Simulation summary

Calculations on a neutral O interstitial in Cs2PbPdCl6 (space group Fm-3m) (40-atom cell, from the pure elements) with HSE06 (remark: doubtful: it includes the strain energy of another functional's geometry) yield a formation enthalpy of 1.0 eV.